G0W0@r²SCAN gives ScZr$_2$Ni in Cmcm a hot-electron lifetime at 2 eV (G0W0) of 4.2 fs, an electron λ$_{inel}$ (2 eV, G₀W₀) of 0.7 nm, an electron λ$_{inel}$ (5 eV, G₀W₀) of 0.3 nm, a hot-hole lifetime at 2 eV (G0W0) of 5.0 fs and an inelastic scattering length of holes at 2 eV in the G0W0 approximation of 0.8 nm. Meep, on r²SCAN gives Ru$_2$Al$_3$ in I4/mmm a photomask dense-line image contrast of 97.7 % and a mask-induced best-focus difference between two pitches of 5.9 nm. PBEsol against the same mixture relaxed again predicts that Ga$_2$Hf$_5$N$_3$ in R$\bar{3}$m (compare: mixture) has an energy above the competing phase assemblage at the GGA-PBEsol level of 18 meV per atom. an optimally tuned hybrid predicts that O3-NaScO$_2$ in R$\bar{3}$m has a calculated VBM–CBM gap of 6.89 eV. r²SCAN+rVV10 predicts that LaMnC in P4/nmm (remark: the magnetic order is undecided) has a maximum atomic magnetic moment μ$_{max}$ of 1.80 μB, a magnetization of 0.39 T, an absolute spin polarisation at the Fermi level of 28 % and an energy gain of the FM state over the most stable alternative spin configuration of 5 meV per magnetic atom. r2SCAN gives beta-MoB$_2$ (10$\bar{1}$4) in R$\bar{3}$m a specific surface energy of 2.40 J/m^2. AMSET without the carriers' screening of phonons (r²SCAN's bands fitted to HSE06's, with spin-orbit coupling) gives ilmenite-type TiSnO$_3$ a μ$_h$ (AMSET, 900 K) of 14 cm² V⁻¹ s⁻¹, a maximum p-type power factor at 900 K from AMSET of 3.1 μW/(cm K²), an AMSET thermopower at 900 K for 10¹⁹ cm⁻³ hole doping of 299 μV/K, a figure of merit zT at 900 K and optimal hole doping, using an assumed value of κ$_l$ of 0.23, a hole mobility μ$_h$ at 900 K along the second-highest-mobility axis (AMSET) of 16 cm² V⁻¹ s⁻¹ and a Fröhlich scattering rate for holes in the pristine material at 900 K of 279.7 per ps. r2SCAN predicts that Sc$_4$As$_3$Se in Cmmm has a ΔE$_f$ of -1.70 eV atom⁻¹.